{"compound": "Co6PdPtSi8", "space_group": "R3", "method": "DFT-r2SCAN", "remark": "doubtful: it includes the strain energy of another functional's geometry", "alloy formation enthalpy from the R3 parent compounds Co₃PdSi₄ and Co₃PtSi₄ [meV atom⁻¹]": -0.537}